First-principles data

Formula; Symmetry; Case; Theory; Remark; Result
α-cristobalite SiO2(101) with 4.9 single silanols per nm²; -; "C atom (in C6H20Hf2N3O3; bonded to 3 H and N; one of 6 alike) of the adsorbed product of the step Hf-O-H* + Hf(NMe2)4 → Hf-O-Hf(NMe2)3* + HNMe2 (earlier: HfCl4 binds at O-H and loses Cl as HCl, then H2O replaces the grafted group's Cl with OH, releasing HCl (three times)), coverage 0.61 per nm²"; HSE06 ΔSCF on r²SCAN+rVV10 geometries; "not checked against measurements; the product may have lower forms"; C 1s BE shift from C attached to 3 H and one N in TDMAHf vapor -0.25 eV
asymmetric 22.6° grain boundary (13 -11 3)/(7 13 -9) (Σ13) in L12 Al3Sc; -; -; r²SCAN; -; "excess volume divided by interface area, δV 0.44 angstrom; nearest-neighbor Al-Al distance (shortest) 2.55 angstrom; min. Al-Sc interatomic distance, d_min 2.71 angstrom; nearest-neighbor Sc-Sc distance (shortest) 3.02 angstrom"
monoclinic HfO2(-111) after fluorination to a coverage of 18.3 F/nm²; -; one impact of a neutral 25 eV H atom, incident along the normal, on a line that passes 1.14 Å from F 1.0 Å above the top and 1.30 Å from Hf 0.5 Å below the top, slab at 0 K, at the moment of the greatest force on the projectile; r²SCAN molecular dynamics; one trajectory, not a mean; "force acting on the projectile 100.4 eV/Å; projectile–O nearest-neighbor distance 0.58 angstrom; kinetic energy of the projectile 8.79 eV"
gas-phase dissociation AlH(OSiMe3) → AlH + OSiMe3; -; -; PBE0-D3(BJ)//ωB97X-D3(BJ); not checked against measurements; ΔE_diss(0 K) 4.25 eV
the gas-phase ion-pair formation e⁻ + MoF2(OH) → MoF(OH)⁺ + F⁻ + e⁻; -; -; PBE0-D3(BJ)//ωB97X-D3(BJ); not checked against measurements; thermodynamic threshold energy at 0 K 10.07 eV
zinc-blende InP; F-43m; Sc on In's site, neutral, 1e20 defects/cm³; HSE06 (partly with r²SCAN force constants) + T-matrix and Boltzmann transport; the same calculation in r2SCAN missed its lab check; "mean phonon-defect scattering rate τ⁻¹ at 0.5 THz from the force-constant perturbation V_K alone 0.047 ns⁻¹; mean phonon-defect scattering rate τ⁻¹ at 1 THz from the force-constant perturbation V_K alone 1.1 ns⁻¹; mean phonon-defect scattering rate τ⁻¹ at 1.5 THz from the force-constant perturbation V_K alone 9.2 ns⁻¹; mean phonon-defect scattering rate τ⁻¹ at 2 THz from the force-constant perturbation V_K alone 23 ns⁻¹; mean phonon-defect scattering rate τ⁻¹ at 3 THz from the force-constant perturbation V_K alone 8.6 ns⁻¹"
a-Ga-Zn-O (cation ratio Ga:Zn = 1:5); -; Ga atom (bonded to 4 O at 1.78 to 1.96 Å), defect-free, quenched sample 1; LAK on r²SCAN geometries; "such values missed their lab check; a learned potential made the glass"; ⁷¹Ga quadrupole coupling constant (C_Q) 28.5 MHz
the reaction CNH2* → NH2* + C* on Al-terminated Al3Ta(110); -; -; rev-vdW-DF2; not checked against measurements; energy of reaction with all species adsorbed separately -0.66 eV
w-GaN:Sc with Sc at 41.7% of cation sites; -; (0001) film at 0% biaxial strain, one quasi-random Ga28Sc20N48 cell, lowest unconstrained path found for polarization reversal in 48 formula units; r²SCAN; not checked against measurements; transition-state energy for polarization switching, relative to the initial polar state 70.4 meV per formula unit
MoO2(NH3)Br2(ad) → MoO2(NH3)Br(ad) + Br(ad) on β-Mo2N(001) (Mo/N-terminated); -; -; rev-vdW-DF2; this method puts whole depositions too far uphill; energy of reaction with all species adsorbed separately 0.00 eV
a free-standing (100) film of 8 cation layers cut from tetragonal (P42/nmc) ZrO2; -; indexed on a 3.6 × 3.6 × 5.2 Å cell, with 3 × (O replaced by 2 F) on each face per 37 Å² cell; one-shot HSE06 on r²SCAN+rVV10 orbitals and geometries; not checked against measurements; bulk energy of the parent phase with respect to monoclinic P21/c bulk 96.6 meV per cation
bare RuAl(110); -; intact adsorbed SiF4, coverage 1.00 per nm²; r²SCAN on r²SCAN+rVV10 geometries; "partly dissociated, with a bond stretched by over 18%; at best metastable, as a reacted form is lower"; work function after adsorption 5.48 eV